DFT results

| compound | symmetry | case | theory | result | experiment |
|---|---|---|---|---|---|
| V3In | Pm-3n | at 6 GPa | HSE | density of states within about 0.2 eV of the Fermi level 1.298 states/eV per atom | - |
| Mg$_3$STe$_2$ | P$\bar{3}$m1 | - | r²SCAN | volume 23 Å³/atom | - |
| AuCoIn$_3$ | P3m1 | - | GGA-PBEsol | density of states within about 0.2 eV of the Fermi level 0.346 states/eV per atom; shear modulus (Hill average) 41.97 GPa; Young's modulus (Hill average) 111.1 GPa; elastic constant C11 151.5 GPa; elastic constant C12 85.06 GPa; elastic constant C13 69.20 GPa | - |
| Mg$_4$SeTe$_3$ | I$\bar{4}$2m | -0.8% equibiaxial strain in (001) | DD-RSH-CAM+SOC | calculated band gap 3.4 eV | - |
| BaH$_8$PdPtSr | Cm | - | optB88-vdW | formation energy -0.5 eV/atom | - |
| SeSn$_3$Te$_2$ | Immm | - | GGA-PBEsol | formation energy -0.3 eV/atom | - |
| zircon (O$_4$SiZr) | - | +2% equibiaxial strain in (110) | PET-OMat-S+D3(BJ) (machine-learned potential) | mean lattice thermal conductivity at 300 K 15.96 W/(m K); lattice thermal conductivity across the c axis at 300 K 15.04 W/(m K); lattice thermal conductivity along the c axis at 300 K 17.80 W/(m K); mean lattice thermal conductivity at 300 K with a single isotope of each element 16.23 W/(m K) | unstrained O4SiZr (zircon, I41/amd): thermal conductivity = 5.1 W/(m K) (298 K), thermal conductivity = 0.0401 W/(cm K) (single crystal, in the basal plane, 318.7 K, natural crystal with some impurity), thermal conductivity = 4.05 W/(m K) (single crystal, along c, 311 K, natural mineral, high vacuum apparatus) |
| AgPd$_7$ | Fm$\bar{3}$m | - | rev-vdW-DF2 | volume 15 Å³/atom | - |
| Sc2Cu3RhSi4 | C222 | - | DFT-LDA | calculated band gap 0.0 eV | - |
| Au$_4$HfMn | C2/m | strained +4.5% in shear between [010] and [100] | LDA (VWN) | calculated band gap 0.0 eV | - |
| AgAuLaPt | R3m | - | vdW-DF-C09 | calculated band gap 0.0 eV | - |
| As$_2$BaMg$_2$O$_8$ | R$\bar{3}$ | under 6 GPa pressure | DD-r2SCANH | calculated band gap 7.6 eV | - |